When Li3Sc2NpSe6 (C2/m) is calculated with r²SCAN, the volume is 22.0 Å³/atom. We ran r²SCAN on NbIr3Ga2 (P4/mmm) and found that its absorption of a small sphere in water (400 to 700 nm) is 12 μm²/μm³ and its absorption of a small sphere in water (700 to 1350 nm) is 6.9 μm²/μm³. When Rb6Mn2CrCl12 (I4/mmm) is calculated with r2SCAN+U+rVV10, the mean Bader basin volume (Rb) is 28.1 Å³, the mean Bader basin volume (Mn) is 10.9 Å³, the mean Bader basin volume (Cr) is 11.0 Å³ and the mean Bader basin volume (Cl) is 32.0 Å³. When Ga4 La1 Mn3 O12 (Im3̄) is calculated with r2SCAN+U shifted to the HSE06 gap, the refractive index at long wavelengths is 2.11, the electronic permittivity is 4.44, the refractive index at 589 nm is 2.16, the Abbe number is 28, the onset of direct absorption at 1 per μm is 4.45 eV and the calculated onset above band gap is 0.05 eV. When Hf1 Ni3 (P6₃/mmc) is calculated with r²SCAN, the unscreened plasma energy of free electrons is 2.45 eV, the least unscreened plasma energy over polarisations is 2.18 eV, the lowest plasmon is 10.63 eV, the sunlight absorbed by an opaque piece is 41 %, the daylight through a 10 nm film is 15 % and the width of hyperbolic range is 0.00 eV. When Am2O2S (P-3m1) is calculated with r²SCAN, the calculated band gap is 0.00 eV. When Sc3 Sn1 Te2 (C2/m) is calculated with r2SCAN+rVV10, the absorption of a small sphere in water (400 to 700 nm) is 17 μm²/μm³ and the absorption of a small sphere in water (700 to 1350 nm) is 6.7 μm²/μm³. When Bi11Co2O20 (P1) is calculated with r2SCAN+U, the net moment is 0.03 μB/atom. We ran r2SCAN+rVV10 on Br6 Cd1 Np1 (C2/m) and found that its energy above hull is 20 meV/atom, its cohesive energy is 3.27 eV/atom, its density is 5.35 g/cm³ and its formation energy with spin-orbit coupling is -1.367 eV/atom. We ran r²SCAN on La3 Rh4 Si2 (C2/m) and found that its unscreened plasma energy of free electrons is 2.94 eV, its least unscreened plasma energy over polarisations is 1.96 eV, its lowest plasmon is 13.51 eV, its sunlight absorbed by an opaque piece is 45 %, its daylight through a 10 nm film is 23 % and its width of hyperbolic range is 0.00 eV. When Sc3PtAl3Sn2 (P-62m) is calculated with r²SCAN, the unscreened plasma energy of free electrons is 3.30 eV, the least unscreened plasma energy over polarisations is 2.63 eV, the lowest plasmon is 14.91 eV, the sunlight absorbed by an opaque piece is 50 %, the daylight through a 10 nm film is 24 % and the width of hyperbolic range is 0.00 eV. When Hf1 Pu2 Se6 Tl2 (C2/m) is calculated with r2SCAN+rVV10, the field gradient Vzz (Tl) is -6.14 ×10²¹ V/m², the field gradient's asymmetry (Tl) is 0.00, the field gradient Vzz (Hf) is -2.31 ×10²¹ V/m², the field gradient's asymmetry (Hf) is 0.92, the quadrupole coupling size (Hf) is 188 MHz and the highest NQR line (Hf) is 36.7 MHz. When Ca1 Fe1 Rh1 (Imma) is calculated with r²SCAN, the states at the Fermi level is 0.76 per eV per atom. When P2 Ta1 (C2/m) is calculated with r²SCAN, the mean Bader charge (Ta) is 1.57 e and the mean Bader charge (P) is -0.79 e. When Hf1 Se4 Sn1 (P2/m) is calculated with r2SCAN+rVV10, the interband onset is 0.82 eV, the sunlight absorbed by an opaque piece is 68 %, the daylight through a 10 nm film is 47 %, the width of hyperbolic range is 0.00 eV and the mean interband ε2 from 800 to 2500 nm is 2.3. We ran r²SCAN on C1 Pd1 Ru1 Y2 (P4/mmm) and found that its volume is 18.7 Å³/atom.